Simulation summary

Calculations on the reaction Mo(CO)6 → Mo(CO)5* + CO* at a full inhibitor layer of acetylacetone (enol) (bound by Hacac → C5H7O2* + ½ H2; 3.4 per nm²) on bare TiN(100) (1.78 nm² cell, gas at 10 Pa) with transition-state theory on optB88-vdW//r²SCAN+rVV10 (remark: not checked against measurements; its electronic state is in doubt; the product can fall back, so it assumes a further step that takes 1 s; with estimated vibrations) yield a log10 of the net rate per site in s⁻¹, ignoring competing reactions (150 °C) of -26.8, a log10 of the net rate per site in s⁻¹, ignoring competing reactions (250 °C) of -24.7 and a log10 of the net rate per site in s⁻¹, ignoring competing reactions (350 °C) of -23.2.